Crystal, Space group, Case, Functional, Workfunction [eV]
orthorhombic calcium yttrium oxide (Ca3YO4), Cmmm, (3 1 0) surface, r²SCAN, 3.18
(1 0 0)-oriented tetragonal intermetallic BaAg4Al4 surface, I422, -, r²SCAN, 2.96
(10-11)-oriented rhombohedral Pt2Os6CaSrSb24 surface, R-3, -, r²SCAN, 4.37
(0 1 0)-oriented monoclinic intermetallic Sr7LaPt2 surface, C2/m, -, r²SCAN, 2.47
trigonal lutetium zirconium titanium nitride (Lu5Zr2TiN8), P-3m1, (10-12) surface, r²SCAN, 3.15
(10-13)-oriented trigonal intermetallic ZrNb5 surface, P-3m1, -, r2SCAN+rVV10, 4.18
(10-12)-oriented trigonal intermetallic Rb3Au3Zn4 surface, P-3m1, -, r²SCAN, 3.03
cubic calcium nickel hydride (CaNiH3), Pm-3m, "(2 1 0) surface, no spin", r²SCAN, 2.64
(01-11)-oriented trigonal intermetallic RePt2 surface, P-3m1, -, LDA, 5.68
HfTaCo, P4/mbm, "(201) surface, no spin", r²SCAN, 3.97
(1 1 0)-oriented pyrite iron diselenide surface, -, no spin, LDA, 5.06
(2 1 1)-oriented cubic ordered Hf0.5Zr0.5Os surface, Fm-3m, -, r²SCAN, 3.54